First-principles data

With r2SCAN, we obtain for Ru in P6₃/mmc, no. 194 (shear plane (0001), shear direction [11̄00], remaining stresses zero) (remark: not checked against measurements) a γ_eng at τ_peak of 12.2 %.
Calculations on W in Im3̄m, no. 229 (shear plane (112), shear direction [111̄], remaining stresses zero) with r2SCAN (remark: not checked against measurements; in r2SCAN an instability sets in before the peak) yield a γ_eng at τ_peak of 38.5 %.
With PBEsol, we obtain for tantalum nitride (TaN) in P6̄m2, no. 187 (WC-type phase, under pure shear stress on (101̄0) along [1̄21̄0]) (remark: not checked against measurements) a γ_eng at τ_peak of 28 %.
Calculations on Ir in Fm3̄m, no. 225 (shear plane (001), shear direction [100], remaining stresses zero) with r2SCAN (remark: not checked against measurements; in r2SCAN an instability sets in before the peak) yield a γ_eng at τ_peak of 14 %.
With rev-vdW-DF2, we obtain for C in P63/mmc (graphitic structure, in shear on (0001) along [2-1-10], other stresses relaxed) (remark: not checked against measurements; so low a stress is rough, and there may be a later peak) a γ_eng at τ_peak of 8.8 %.
With RPBE, we obtain for Cu in Fm3̄m, no. 225 (shear plane (001), shear direction [100], remaining stresses zero) (remark: not checked against measurements) a γ_eng at τ_peak of 11.3 %.